Simulation summary

| compound | system | theory | remark | result |
|---|---|---|---|---|
| amorphous Al₂O₃ with a surface OH density of 7.2 nm⁻² | C atom (in a molecule with no bond to the surface; bonded to 2 H, N and C; one of 2 alike) of intact adsorbed SiMe3(NEt2), θ = 0.90 nm⁻² | r2SCAN ΔSCF on r2SCAN+rVV10 geometries | not checked against measurements; one small patch, and a learned potential made the glass; the surface is metastable, as it has a lower form | core-level C 1s binding-energy shift (relative to C bonded to 2 H, N and C in gaseous SiMe3(NEt2)) -0.40 eV; initial-state part of the C 1s shift (relative to C bonded to 2 H, N and C in gaseous SiMe3(NEt2)) 0.50 eV; final-state (screening) part of the C 1s shift (relative to C bonded to 2 H, N and C in gaseous SiMe3(NEt2)) -0.90 eV |
| amorphous SiO₂ with a surface OH density of 4.1 nm⁻² | C atom (in a molecule with no bond to the surface; bonded to 3 H and Si; one of 3 alike) of intact adsorbed SiMe3F, θ = 0.69 nm⁻² | HSE06 ΔSCF on r2SCAN+rVV10 geometries | not checked against measurements; one small patch, and a learned potential made the glass; the surface is metastable, as it has a lower form | core-level C 1s binding-energy shift (relative to C bonded to 3 H and Si in gaseous SiMe3F) -0.81 eV |
| (001)-oriented monoclinic HfO₂ after surface hydroxylation (7.6 × 10¹⁴ OH/cm² in bridging sites) | C atom (bonded to H and 2 C; one of 3 alike) of intact adsorbed HfCp(NMe2)3, θ = 0.95 nm⁻² | PBEsol ΔSCF on r2SCAN+rVV10 geometries | not checked against measurements; partly dissociated, with a bond stretched by over 18%; at best metastable, as a reacted form is lower | C 1s chemical shift ΔE_b against C with H, 2 C and Hf neighbours in HfCp(NMe2)3 vapour -1.49 eV |
| adsorbate-free Ru(0001) | C atom (bonded to H and 2 C, and to 3 Ru of the surface; one of 2 alike) of intact adsorbed NiCp2, θ = 0.99 nm⁻² | PBEsol ΔSCF on r2SCAN+rVV10 geometries | not checked against measurements; partly dissociated, with a bond stretched by over 18% | XPS chemical shift of C 1s vs. C bonded to 4 H in CH₄(g) (adsorbate-free surface work function added) -0.92 eV |